crystal, space group, functional, in-plane electron effective mass m*_ab [m_e], conduction-band effective mass along c [m_e]
Mg3BeAl8O16 (magnesium beryllium aluminum oxide), "P63mc, hexagonal", r2SCAN, 0.40, 0.43